{"compound": "YFe3CoB", "space_group": "P6/mmm", "method": "r2SCAN", "mean atoms-in-molecules (AIM) basin volume for Y [Å³]": 14.3, "mean atoms-in-molecules (AIM) basin volume for Fe [Å³]": 13.2, "mean atoms-in-molecules (AIM) basin volume for Co [Å³]": 14.7, "mean atoms-in-molecules (AIM) basin volume for B [Å³]": 10.3}
{"compound": "LaSc₂Pt₄Al", "space_group": "R3̄m", "method": "r2SCAN", "electric field gradient Vzz at La [×10²¹ V/m²]": -1.14, "EFG asymmetry (La)": 0.00, "magnitude of the La quadrupole coupling constant [MHz]": 5.69, "highest ν_NQR(La) [MHz]": 1.22, "electric field gradient Vzz at Sc [×10²¹ V/m²]": 4.03, "EFG asymmetry (Sc)": 0.00}
{"compound": "MnPu₂N₂Te₂", "space_group": "C2/m", "method": "r2SCAN", "electric field gradient Vzz at Mn [×10²¹ V/m²]": -12.3, "EFG asymmetry (Mn)": 0.12, "magnitude of the Mn quadrupole coupling constant [MHz]": 98.3, "highest ν_NQR(Mn) [MHz]": 29.4, "electric field gradient Vzz at N [×10²¹ V/m²]": 2.07, "EFG asymmetry (N)": 0.27}
{"compound": "Ni₄PtZn", "space_group": "Cmmm", "method": "r2SCAN", "magnitude of the Ni spin magnetic moment with spin-orbit coupling [Bohr magnetons]": 0.71, "total ms (with SOC) [μB per formula unit]": 2.63}
{"compound": "ZrBr₂", "space_group": "P1̄", "method": "r2SCAN+rVV10 shifted to the HSE06 gap", "refractive index n at 20° from [100] (λ = 589 nm)": 2.49, "n (λ = 589 nm, E at 36° to b)": 3.03, "n (λ = 589 nm, E at 50° to c)": 3.49}
{"compound": "LaAuO₂", "space_group": "P6₃/mmc", "method": "r2SCAN", "n-type DOS effective mass [m0]": 1.3, "conduction-band effective DOS at 300 K [cm^-3]": 3.9e+19, "energy separation to the next conduction band [eV]": 0.27, "effective mass of holes [m0]": 1.9, "DOS effective mass m*_DOS (holes) [m0]": 6.1, "effective density of states in the valence band at 300 K [cm^-3]": 3.8e+20}
{"compound": "Zr₃Co₂Rh", "space_group": "P4/mmm", "method": "r2SCAN", "logarithmic volume derivative of the magnetic moment": 1.43, "K [GPa]": 148}
{"compound": "MnRhCuZn", "space_group": "I4̄m2", "method": "r2SCAN", "formation energy from the elements [eV per atom]": -0.33}
{"compound": "K₃NpSb₂Se₆", "space_group": "C2/m", "method": "r2SCAN+rVV10", "magnitude of the Np spin magnetic moment with spin-orbit coupling [Bohr magnetons]": 3.59}
{"compound": "YbIrSi", "space_group": "Pnma", "method": "r2SCAN", "per-atom electron population of the occupied Si(3p) states": 2.7, "centre of gravity of the occupied Si 3p states with respect to the Fermi energy [eV]": -3.74}
{"compound": "Mg4Rh2AlSi", "space_group": "P-6m2", "method": "r2SCAN", "free-carrier plasma energy without interband screening [eV]": 5.44, "lowest unscreened intraband plasma energy over electric-field directions [eV]": 1.88, "lowest plasmon energy [eV]": 15.23, "αs (opaque sample) [%]": 42, "visible transmittance T_vis at a film thickness of 10 nm [%]": 29, "hyperbolic bandwidth [eV]": 0.19}
{"compound": "C₈H₁₀N₂O₃", "space_group": "Cc", "method": "r2SCAN+rVV10", "mean atoms-in-molecules (AIM) basin volume for C [Å³]": 9.4, "mean atoms-in-molecules (AIM) basin volume for H [Å³]": 6.2, "mean atoms-in-molecules (AIM) basin volume for O [Å³]": 14.7, "mean atoms-in-molecules (AIM) basin volume for N [Å³]": 13.2}